Calculated properties

## tetragonal In2Al3Sb5 (space group I-4m2)
r²SCAN results
heat of formation: -0.2 eV/atom

## trigonal RbKCu2Se2 (space group P-3m1)
LDA results
heat of formation: -0.7 eV/atom

## rhombohedral BaSrSe2O8 (space group R-3)
MS-PBEl results
heat of formation: -1.7 eV/atom

## monoclinic PtPbS2Se (space group C2/m)
r2SCAN+rVV10 results
heat of formation: -0.3 eV/atom

## rocksalt NaCl
MS2 results
remark: doubtful: it includes the strain energy of another functional's geometry
heat of formation: -1.9 eV/atom
expt.: formation enthalpy -411 kJ/mol (298 K, bomb calorimetry)

## tetragonal VPd (space group P4/mmm)
GGA-PBEsol results
heat of formation: -0.2 eV/atom

## trigonal Ca2SnTe3 (space group P-3m1)
GGA-PBEsol results
heat of formation: -1.2 eV/atom

## rhombohedral SrTl2Sb2 (space group R-3m)
OFR2 results
remark: doubtful: it includes the strain energy of another functional's geometry
heat of formation: -0.4 eV/atom

## trigonal Mg2Pd3Sn (space group P-3m1)
r²SCAN results
heat of formation: -0.7 eV/atom

## orthorhombic RhNiCu2 (space group Pmm2)
PET-OMat-S (machine-learned potential) results
heat of formation: 0.1 eV/atom

## monoclinic AlInGaBAs4 (space group Pm)
HSE results
heat of formation: -0.2 eV/atom

## BeZnSnSiAs4 (space group I-4)
PET-MAD-S 1.6+D3(BJ) (machine-learned potential) results
heat of formation: -0.2 eV/atom

## rhombohedral Hg3Mg3ZnSe7 (space group R3)
GGA-PBEsol results
heat of formation: -0.7 eV/atom

## tetragonal ZrTaSi (space group P4/nmm)
r²SCAN results
heat of formation: -0.8 eV/atom

## orthorhombic ZnGe (space group Cmc21)
r²SCAN results
heat of formation: 0.2 eV/atom

## AgGa3As2S2 (space group P-4m2)
optB88-vdW results
heat of formation: -0.5 eV/atom